Simulation summary

| crystal | system | theory | remark | result |
|---|---|---|---|---|
| O3 adsorbed on Ir(111) precovered with 1.2 (MeCp) per nm² | 1.61 nm² cell | RPBE//rev-vdW-DF2 | the same calculation in rev-vdW-DF2 missed its lab check on clean surfaces; an adsorbed state may be short-lived; it may split as it lands | adsorbate binding energy (negative = attractive) -1.91 eV |
| tBuCOOH adsorbed on α-cristobalite SiO2(101) with 4.9 single silanols per nm² | coverage 0.61 per nm², intact | RPBE-D3//r²SCAN+rVV10 | the same calculation in r2SCAN+rVV10 missed its lab check | electronic adsorption energy ΔE_ads, exothermic negative -0.88 eV |
| Ru(MeCp)2 adsorbed on Ru(0001) | - | RPBE//rev-vdW-DF2 | the same calculation in rev-vdW-DF2 missed its lab check | adsorbate binding energy (negative = attractive) 0.49 eV; formation energy relative to Ru(s), CH4(g) and H2(g) 14.81 eV |
| GaMe3 adsorbed on fluorinated rutile TiO2(110), with 5.2 terminal F and 5.2 bridging F per nm² | coverage 0.87 per nm², intact | r²SCAN+rVV10 | not checked against measurements; the gap nearly closes, so it's sensitive to the cell and method; depends on the slab's thickness; the surface is metastable, as it has a lower form; at best metastable, as a reacted form is lower in r2SCAN+rVV10 | electronic adsorption energy ΔE_ads, exothermic negative -0.41 eV |
| atomic N adsorbed on aminated monoclinic HfO2(001), with 3.8 bridging NH2 and 3.8 bridging OH per nm² | θ = 0.95 nm⁻² | rev-vdW-DF2//r²SCAN+rVV10 | not checked against measurements; the surface is metastable, as it has a lower form; at best metastable, as a reacted form is lower in r2SCAN+rVV10; a bond of the surface opens | electronic adsorption energy ΔE_ads, exothermic negative -1.91 eV; adsorption energy referenced to half a gas-phase N2 molecule 3.24 eV |
| adsorbed SnCl4 on a bare α-Al2O3 (0001) surface | molecular adsorption, coverage 0.73 nm⁻² | HSE06-D3//r²SCAN+rVV10 | not checked against measurements; partly dissociated, with a bond stretched by over 18%; at best metastable, as a reacted form is lower in r2SCAN+rVV10 | electronic adsorption energy ΔE_ads, exothermic negative -2.79 eV |
| NMe3 adsorbed on bare Co(0001) | coverage 1.19 per nm², intact | rev-vdW-DF2 | the same calculation in r2SCAN+rVV10 missed its lab check | electronic adsorption energy ΔE_ads, exothermic negative -1.01 eV |
| Pt(MeCp)Me3 adsorbed on amorphous Si3N4 with 4.3 NH2 and 4.3 NH per nm² | molecular adsorption, coverage 0.86 nm⁻² | rev-vdW-DF2//r²SCAN+rVV10 | not checked against measurements; one small patch, and a learned potential made the glass; the surface is metastable, as it has a lower form | electronic adsorption energy ΔE_ads, exothermic negative -0.68 eV |
| SiH3(NMe2) adsorbed on Si(100)-(2×1), with one OH and one H on each dimer, and every OH on the same side of the row | molecular adsorption, coverage 0.85 nm⁻² | HSE06-D3//r²SCAN+rVV10 | not checked against measurements | electronic adsorption energy ΔE_ads, exothermic negative -0.67 eV |
| CH3CHCH2* on Al/Ni-terminated NiAl(110) | - | r²SCAN+rVV10//rev-vdW-DF2 | the same calculation in rev-vdW-DF2 missed its lab check | adsorbate binding energy (negative = attractive) -0.55 eV; formation energy relative to CH4(g) and H2(g) 2.61 eV |
| Rh(211) with adsorbed CH2CHCHCO | - | r²SCAN+rVV10//rev-vdW-DF2 | the same calculation in rev-vdW-DF2 missed its lab check; the slab's lower magnetic state isn't used | adsorbate binding energy (negative = attractive) -3.66 eV; formation energy (gas-phase references: CH4, H2O, H2) 3.52 eV |
| aniline adsorbed on Ge(100)-(2×1), with one Cl on each dimer atom | coverage 0.78 per nm², intact | RPBE-D3//r²SCAN+rVV10 | not checked against measurements | electronic adsorption energy ΔE_ads, exothermic negative -0.25 eV |
| Ta(NtBu)(NEt2)3 adsorbed on TiN(111), with a full layer of O in the places of the next N | molecular adsorption, coverage 0.68 nm⁻² | r²SCAN+rVV10 | not checked against measurements; an idealized termination; a bond of the surface opens | electronic adsorption energy ΔE_ads, exothermic negative -2.12 eV |
| HCl on Si-terminated tetragonal MoSi2(112) with 4.8 preadsorbed Cl atoms per nm² | lateral cell area: 1.24 nm² | RPBE//rev-vdW-DF2 | the same calculation in rev-vdW-DF2 missed its lab check on clean surfaces | adsorbate binding energy (negative = attractive) 0.30 eV; shift in adsorption energy vs. the clean surface (positive if weaker) 0.28 eV |
| MoO2F2 on the (110) surface of molybdenum precovered with 10.7 hydrogen atoms per nm² | lateral cell area: 1.12 nm² | rev-vdW-DF2 | this method missed its lab check on clean surfaces | adsorbate binding energy (negative = attractive) -3.57 eV |
| GaMe3 adsorbed on bare hexagonal La2O3(0001) | coverage 0.83 per nm², intact | rev-vdW-DF2//r²SCAN+rVV10 | not checked against measurements | electronic adsorption energy ΔE_ads, exothermic negative -1.47 eV |